According to PET-OMat-S (machine-learned potential), rhombohedral ordered Si$_{3.5}$Ge$_{1.5}$C$_2$ [R3m] has a c$_{44}$ of 60.36 GPa.
At the PBEsol level, a neutral $\mathrm{Hf_{Si}}$ center (next to 6 Hf and 2 Si) in ZrSi2-type HfSi$_2$ (supercell of 30 atoms) shows a DOS near E$_F$ (about ±0.4 eV) of 0.274 states/eV per atom.
According to r2SCAN+rVV10, cubic AlAs(110) surface (10.1 Å thin film) has an electron affinity of 4.53 eV. In experiments on AlAs (F-43m), the electron affinity is 3.5 eV (300 K).
According to PBE, monoclinic FeCoPtPdNi$_8$ [Pm] has a DOS near E$_F$ (about ±0.4 eV) of 1.265 states/eV per atom, a spin polarisation near the Fermi level of -62.48 %, a max. atomic spin moment m$_s$ of 2.939 μB and an alloy formation enthalpy from the Pm parent compounds Fe$_2$PtPdNi$_8$ and Co$_2$PtPdNi$_8$ of 0.385 meV/atom.
According to PBE, α-Ga$_2$O$_3$(0001) surface [R$\bar{3}$c] (9.0 Å thin film) has a calculated minimum direct energy gap of 2.940 eV. Experiment gives bulk Ga2O3 (α (corundum), R-3c) a smallest direct gap of 5.3 eV.
At the PBEsol level, tetragonal ordered Na$_{0.25}$Li$_{0.75}$GaS$_2$ [P$\bar{4}$] shows a m$_h$* (harmonic average over directions) of 0.599 m₀.
According to SevenNet-l3i5 (machine-learned potential), rhombohedral LiAgTa$_2$O$_6$ [R32] (remark: doubtful: the cell and its end members may not have kept one structure) has an alloy formation enthalpy from the R$\bar{3}$c parent compounds AgTaO$_3$ and LiTaO$_3$ of 18.92 meV/atom.
At the PBE level, hcp Tl(0001) surface (11.1 Å thin film) shows an E$_{vac}$ − E$_F$ of 3.43 eV. As measured, Tl (P63/mmc) has a work function of 3.84 eV (contact potential difference).
At the PBE level, zinc-blende InSb [F-43m] shows a lattice parameter a of 6.610 angstrom, a crystal density of 5.440 g/cm³, an avg. NN distance r$_{NN}$ of 2.862 angstrom and a mean nearest-neighbour (NN) distance of antimony for a coordination number of 4 of 2.862 angstrom. In the lab, it shows a = 6.48 Å (300 K) and a density of 5.789 g/cm³ (cubic, single crystal, 298 K).
According to WC, cubic MgLuLi$_2$(110) surface [Fm$\bar{3}$m] (10.0 Å thin film) has an E$_{vac}$ − E$_F$ of 2.75 eV.
At the r2SCAN level, a $\mathrm{Zn_{Ga}}$ center in trigonal ordered In$_{0.5}$Ga$_{0.5}$N [P3m1] (1 out of 9) (remark: doubtful) shows a total spin moment per cell of 0.362 μB and a max. atomic spin moment m$_s$ of 0.022 μB.
At the PBEsol level, NdAlO$_3$ perovskite [R$\bar{3}$c] shows a magnetic moment per atom of 0.60 μB/atom.
According to r2SCAN, rhombohedral ordered Cd$_{0.5}$Zn$_{0.5}$SnO$_3$ [R3] has a calculated VBM–CBM gap of 1.67 eV.
At the PBE+D3(BJ) level, trigonal CaAl$_2$PbSi(11$\bar{2}$0) surface [P3m1] (8.7 Å thin film) shows a calculated VBM–CBM gap of 0.20 eV.
According to PBE, beta1-Cu$_3$Al(110) surface [Fm$\bar{3}$m] (8.3 Å thin film) has an avg. NN distance r$_{NN}$ of 2.486 angstrom, a slab thickness d between the centres of the outermost atoms of 6.780 angstrom and a shortest nearest-neighbor distance of 2.463 angstrom.
At the PBEsol level, orthorhombic SnS(010) surface [Pnma] (10.0 Å thin film) shows an avg. NN distance r$_{NN}$ of 2.545 angstrom, a slab thickness d between the centres of the outermost atoms of 7.701 angstrom and a shortest nearest-neighbor distance of 2.469 angstrom.